Calculated properties

r2SCAN+rVV10 predicts that Li and Sc co-doped wurtzite ZnO (25% and 25% of cation sites, respectively) (fully relaxed Zn24Li12Sc12O48 supercell, one special quasi-random structure) has an average Bader charge of Zn of 1.28 e, an average Bader charge of Li of 0.89 e, an average Bader charge of Sc of 2.03 e and an average Bader charge of O of -1.37 e. r2SCAN+rVV10 gives wurtzite ZnO alloyed with Mg at 50% of the cation sites ((0001) film, in-plane biaxial strain 0%, a single quasi-random Zn24Mg24O48 configuration) an average Bader charge of Zn of 1.27 e, an average Bader charge of Mg of 1.73 e and an average Bader charge of O of -1.50 e.